[r2SCAN+rVV10] Si(OEt)4 adsorbed on bare Ta(110), non-dissociative adsorption, θ = 0.81 nm⁻² (remark: at best metastable, as a reacted form is lower in r2SCAN+rVV10): surface distortion energy = 0.50 eV, adsorbate distortion energy = 4.15 eV, interaction energy between the deformed adsorbate and the deformed surface = -7.26 eV, nonlocal dispersion component of E_ads = -1.00 eV
[r2SCAN+rVV10] HBr on GaN(10-10) with full OH coverage of the top Ga atoms and full H coverage of the top N atoms (one per atom), non-dissociative adsorption, θ = 1.01 nm⁻² (remark: at best metastable, as a reacted form is lower in r2SCAN+rVV10): surface distortion energy = 0.05 eV, adsorbate distortion energy = 0.00 eV, interaction energy between the deformed adsorbate and the deformed surface = -0.37 eV, nonlocal dispersion component of E_ads = -0.16 eV, ZPE change on adsorption = 0.04 eV, highest-frequency harmonic mode of the adsorbate = 2574 cm⁻¹
[r2SCAN+rVV10] trisilylamine adsorbed on Si(110), with one H on each top Si atom, non-dissociative adsorption, θ = 0.80 nm⁻²: surface distortion energy = 0.00 eV, adsorbate distortion energy = 0.01 eV, interaction energy between the deformed adsorbate and the deformed surface = -0.37 eV, nonlocal dispersion component of E_ads = -0.27 eV
[r2SCAN+rVV10] hexafluorobutadiene adsorbed on bare wurtzite ZnO(10-10), non-dissociative adsorption, θ = 0.75 nm⁻² (remark: a bond of the surface opens): surface distortion energy = 2.27 eV, adsorbate distortion energy = 4.68 eV, interaction energy between the deformed adsorbate and the deformed surface = -9.24 eV, nonlocal dispersion component of E_ads = -0.44 eV
[r2SCAN+rVV10] aniline adsorbed on α-quartz SiO2(10-10) with 7.6 vicinal silanols per nm², coverage 0.76 per nm², intact: surface distortion energy = 0.29 eV, adsorbate distortion energy = 0.07 eV, interaction energy between the deformed adsorbate and the deformed surface = -1.14 eV, nonlocal dispersion component of E_ads = -0.30 eV
[r2SCAN+rVV10] CoCp2 adsorbed on a free monolayer of WS2, non-dissociative adsorption, θ = 0.72 nm⁻² (remark: the gap nearly closes, so it's sensitive to the cell and method): surface distortion energy = 0.00 eV, adsorbate distortion energy = 0.01 eV, interaction energy between the deformed adsorbate and the deformed surface = -0.58 eV, nonlocal dispersion component of E_ads = -0.37 eV
[r2SCAN+rVV10] RuCp2 adsorbed on hydroxylated α-Al2O3(1-102), with 4.1 terminal OH and 4.1 bridging OH per nm², non-dissociative adsorption, θ = 0.82 nm⁻²: surface distortion energy = 0.10 eV, adsorbate distortion energy = 0.04 eV, interaction energy between the deformed adsorbate and the deformed surface = -0.94 eV, nonlocal dispersion component of E_ads = -0.48 eV
[r2SCAN+rVV10] iPrOH adsorbed on aminated monoclinic HfO2(001), with 3.8 bridging NH2 and 3.8 bridging OH per nm², non-dissociative adsorption, θ = 0.95 nm⁻² (remark: the surface is metastable, as it has a lower form): surface distortion energy = 0.28 eV, adsorbate distortion energy = 0.05 eV, interaction energy between the deformed adsorbate and the deformed surface = -1.48 eV, nonlocal dispersion component of E_ads = -0.35 eV
[r2SCAN+rVV10] C2H5OH adsorbed on clean InAs(110), non-dissociative adsorption, θ = 0.64 nm⁻²: surface distortion energy = 0.08 eV, adsorbate distortion energy = 0.03 eV, interaction energy between the deformed adsorbate and the deformed surface = -1.11 eV, nonlocal dispersion component of E_ads = -0.21 eV
[r2SCAN+rVV10] clean anatase TiO2(001) with adsorbed O2, non-dissociative adsorption, θ = 0.78 nm⁻² (remark: the real surface's reconstruction is left out; the surface is metastable, as it has a lower form): surface distortion energy = 0.00 eV, adsorbate distortion energy = 0.00 eV, interaction energy between the deformed adsorbate and the deformed surface = -0.20 eV, nonlocal dispersion component of E_ads = -0.11 eV, ZPE change on adsorption = 0.02 eV, highest-frequency harmonic mode of the adsorbate = 1610 cm⁻¹
[r2SCAN+rVV10] GaMe3 adsorbed on bare rutile GeO2(110), non-dissociative adsorption, θ = 0.93 nm⁻² (remark: at best metastable, as a reacted form is lower in r2SCAN+rVV10): surface distortion energy = 0.23 eV, adsorbate distortion energy = 0.35 eV, interaction energy between the deformed adsorbate and the deformed surface = -1.57 eV, nonlocal dispersion component of E_ads = -0.41 eV
[r2SCAN+rVV10] AlEt3 adsorbed on the adsorbate-free Pd(111) surface, non-dissociative adsorption, θ = 0.95 nm⁻² (remark: partly dissociated, with a bond stretched by over 18%; at best metastable, as a reacted form is lower in r2SCAN+rVV10): surface distortion energy = 0.22 eV, adsorbate distortion energy = 3.79 eV, interaction energy between the deformed adsorbate and the deformed surface = -7.02 eV, nonlocal dispersion component of E_ads = -0.86 eV